Calculated properties

* the reaction Ru(hfac)2(CO)2* → Ru(hfac)2(CO)* + CO* on Ru(0001) precovered with 13.2 Al per nm², 1.59 nm² cell, hfac: hexafluoroacetylacetonate: r2SCAN+rVV10//rev-vdW-DF2 (remark: the same calculation in rev-vdW-DF2 missed its lab check on clean surfaces' barriers; the surface itself rearranges; an adsorbed state may be short-lived; the search may have missed a lower arrangement of the layer) reaction barrier measured from the adsorbed reactant 0.13 eV
* reaction HfH(NH2)(Cp)* → HfH(Cp)* + NH2* on Hf/N-terminated HfN(100): r2SCAN+rVV10//rev-vdW-DF2 (remark: the same calculation in rev-vdW-DF2 missed its lab check) reaction barrier measured from the adsorbed reactant 1.30 eV
* the reaction Al(CH3CH(CH2)CH3)3I* → Al(CH3CH(CH2)CH3)3* + I* on Al/Cu-terminated η2-CuAl(001) (axes b < c < a): r2SCAN+rVV10//rev-vdW-DF2 (remark: the same calculation in rev-vdW-DF2 missed its lab check) reaction barrier measured from the adsorbed reactant 0.35 eV
* reaction Ir(acac)(CO)* → Ir(acac)* + CO* on Ir(100), acac: acetylacetonate: rev-vdW-DF2 (remark: this method missed its lab check) reaction barrier measured from the adsorbed reactant 0.34 eV
* SiH$_4$* → SiH$_3$* + H* on Mo$_3$Si(110), Si-terminated, 3.7 N(CH$_3$)$_2$ nm⁻² precoverage, lateral cell area: 1.35 nm²: rev-vdW-DF2 (remark: this method missed its lab check on clean surfaces' barriers; the layer rearranges into a higher form than its reference, and a lower one may exist; the search may have missed a lower arrangement of the layer) reaction barrier measured from the adsorbed reactant 0.35 eV, reverse barrier height, E$_b$,rev, from products at infinite separation on the surface 0.05 eV, E$_{TS}$ − E(gas-phase reactant) -0.68 eV, ΔΔE_TS (covered − clean, each vs. gas phase) 0.52 eV
* elementary step RhCl(CO)$_2$(ads) → RhCl(CO)(ads) + CO(ads) on MnP-structured RhSi(011) (cell axes b < a < c) terminated by Si, at Si precoverage of 12.6 nm⁻², lateral cell area: 1.58 nm²: r2SCAN+rVV10//rev-vdW-DF2 (remark: the same calculation in rev-vdW-DF2 missed its lab check on clean surfaces' barriers; the surface itself rearranges; an adsorbed state may be short-lived; it may split as it lands; the search may have missed a lower arrangement of the layer; only an estimate, as no saddle converged) reaction barrier measured from the adsorbed reactant 1.30 eV
* the reaction Rh(acac)(CO)* → Rh(CO)* + acac* on Rh(100), acac: acetylacetonate: RPBE//rev-vdW-DF2 reaction barrier measured from the adsorbed reactant 0.91 eV
* the reaction SiH3N(CH3)2* → N(CH3)2* + SiH3* on Co/Si-terminated CoSi(100) precovered with 8.5 Cl per nm², 1.17 nm² cell: rev-vdW-DF2 (remark: this method missed its lab check on clean surfaces' barriers; the surface itself rearranges; the layer rearranges into a higher form than its reference, and a lower one may exist; a lower path, on which other bonds change too, may exist; only an estimate, as no saddle converged) reaction barrier measured from the adsorbed reactant 3.51 eV, E$_{TS}$ − E(gas-phase reactant) 3.10 eV